First-principles data

formula	case	method	length of the new Sc-N bond in the product [Å]
β-Si3N4(0001) with 6.0 NH2 and 6.0 NH per nm²	reaction N-H* + ScCp3 → N-Sc(C5H5)2* + CpH (first ligand exchange), 1.50 nm² cell	r²SCAN+rVV10	2.06